DFT results

formula & space group & system & method & surface energy [J/m²] \\
\hline
AuGaTe2 (11-20) surface & R3m & 8.9 Å film & DFT-PBEsol & 0.2 \\